DFT results

Formula; Space group; Case; Method; Remark; Result
InSb3O6; P21/c; -; r2SCAN+rVV10; -; formation energy -1.53 eV per atom
Re5RuB2; Amm2; -; PBEsol; -; net magnetic moment 0.00 μB per atom
CsKIn2Sb8; C2; -; strained cells' stresses (r2SCAN+rVV10); -; longitudinal modulus, as AMSET was given it 31 GPa
LiMg6AlO8; Fm-3m; -; r2SCAN+rVV10; -; calculated band gap 6.07 eV
Cs4PbSi3; P-43n; temperature: 300; r²SCAN; -; lattice thermal conductivity along c at 300 K by the Boltzmann equation in r2SCAN 0.23 W/(m K)
SrRhGa4Si2; P4/mmm; -; r²SCAN; -; formation energy -0.42 eV per atom
NaNbO3; R-3c; -; r2SCANh; without LO-TO splitting; highest zone-center phonon frequency 828 cm⁻¹
Mg2HgCdZn2As4; I41cd; temperature: 300; r²SCAN; -; lattice thermal conductivity along c at 300 K by the Boltzmann equation in r2SCAN 0.41 W/(m K)